Simulation summary

Formula; Space group; System; Functional; Remark; Result
CTe2; P42/mnm; -; HSE06+D3; -; theoretical VBM–CBM gap 1.7 eV
W3S2Se2Te2; P3m1; -3% biaxial strain in the (0001) plane; vdW-DF-cx; -; "strain energy 30.12 meV atom⁻¹; mean in-plane stress σ∥ (positive = tensile) -7.822 GPa"
Nb2LiKSe6; No. 146; -; SevenNet-0 (machine-learned potential); -; formation energy per atom -0.9 eV per atom
Rb3CrO4; I-42m; -; MGGAC; -; net magnetization 0.1 μ_B/atom
NiPtTi2Si2; No. 160; -; BLYP; -; harmonic mean of the directional hole effective masses 1.244 m₀
CuCoTi; No. 107; P = 2.5 GPa; r2SCAN; -; net magnetization 0.2 μ_B/atom
K2Cs4SbP; No. 187; uniaxially strained by +1% along [0001]; PBEsol; doubtful: the gap is so narrow that the bands may be inverted; harmonic mean of the directional hole effective masses 1.359 m₀
FeCoNi2B4; Pm; +3% uniaxial strain along [100], other dimensions held; r2SCAN; -; "avg. NN distance rNN 1.963 Å; shortest Co–neighbor distance in the first coordination shell 2.117 Å; longest Co–X distance (X = first-shell neighbor) 2.187 Å"
NbMn4Co; F-43m; -; PET-OMat-S (machine-learned potential); -; average volume per atom 12 Å3/atom
Zr4ZnC2Bi; No. 187; -; PBEsol; -; electronic density of states near the Fermi level (within about 0.2 eV) 0.588 states/eV per atom
BiAlO3; No. 12; under biaxial strain of +1% in the (001) plane; PBEsol; doubtful; harmonic mean of the directional hole effective masses 2.322 m₀
TaAsP; No. 13; uniaxially strained by +1.6% along [010]; HSE06; -; theoretical VBM–CBM gap 0.0 eV